transition-state theory on optB88-vdW//r²SCAN+rVV10 run on amorphous HfO2 with 6.7 OH per nm², tetrakis(ethylmethylamido)hafnium adsorbed on a full inhibitor layer of ethanol (bound by EtOH + OH* → C2H5O* + H2O; 5.9 per nm²), less one molecule per cell,, 1.19 nm² cell, gas at 10 Pa (remark: not checked against measurements; crowded by its periodic images; one patch of a glass that a learned potential made; with estimated vibrations) finished: log10 θ_eq of the intact molecule at 250 °C, neglecting reactions = -4.8
transition-state theory on optB88-vdW//r²SCAN+rVV10 run on bare W(110), dicarbonyl(methylcyclopentadienyl)(nitrosyl)molybdenum adsorbed on a full inhibitor layer of aniline (bound by aniline → C6H6N* + ½ H2; 2.7 per nm²), less one molecule per cell,, 1.48 nm² cell, gas at 10 Pa (remark: not checked against measurements; with estimated vibrations) finished: log10 θ_eq of the intact molecule at 250 °C, neglecting reactions = -6.5
optB88-vdW//r²SCAN+rVV10 run on clean TiN(100), Mo(CO)6 adsorbed on a full inhibitor layer of benzaldehyde (bound by benzaldehyde → benzaldehyde*; 2.2 per nm²), less one molecule per cell,, cell footprint 1.78 nm² (remark: not checked against measurements; its electronic state is in doubt) finished: molecular adsorption energy (negative if bound) = -1.07 eV
transition-state theory on HSE06-D3(BJ)//r²SCAN+rVV10 run on SiO₂(101) (α-cristobalite, 4.9 surface Cl/nm²), reaction MoCl5 → MoCl4(Cl)* + Cl* (in which the surface's Si-Cl bond parts, with what it took from the surface in brackets), 1.63 nm² surface unit cell, gas-phase pressure of 10 Pa (remark: r2SCAN+rVV10 missed its lab check on sticking probabilities; the product can fall back, so it assumes a further step that takes 1 s) finished: log10 of the net rate per site in s⁻¹ at 150 °C, for this reaction in the absence of competing ones = -13.2, log10 of the net rate per site in s⁻¹ at 250 °C, for this reaction in the absence of competing ones = -11.0, log10 of the net rate per site in s⁻¹ at 350 °C, for this reaction in the absence of competing ones = -9.6, log10 of the net rate per site in s⁻¹ at 450 °C, for this reaction in the absence of competing ones = -9.6
r²SCAN+rVV10 run on clean Ru(0001) surface, reaction HfCp(NMe2)3 → Hf(C5H5)(NMe2)2* + NMe2* (HfCp(NMe2)3 = (cyclopentadienyl)tris(dimethylamido)hafnium) at a full inhibitor layer of butyl(dimethylamino)dimethylsilane (bound by SiMe2(nBu)(NMe2) → SiC8H20N* + ½ H2; 1.9 per nm²), cell footprint 1.57 nm² (remark: the inhibitors move aside, over an unknown barrier) finished: Hf–N distance between the reacting atoms in the transition state = 3.38 angstrom, N–Ru distance between the reacting atoms in the transition state = 2.18 angstrom
r²SCAN+rVV10 run on clean Cu(110) surface, tricarbonyl(trimethylenemethane)ruthenium adsorbed on a full inhibitor layer of aniline (bound by aniline → C6H6N* + ½ H2; 3.7 per nm²), less one molecule per cell,, cell footprint 1.08 nm² (remark: not checked against measurements) finished: molecular adsorption energy (negative if bound) = -0.80 eV